PdAuCuSn2 (space group No. 156) / PET-MAD-S 1.6 (machine-learned potential) / cell volume per atom: 19 A^3/atom
GaAlPBi (space group No. 115) / PET-OMAD-S (machine-learned potential) / cell volume per atom: 25 A^3/atom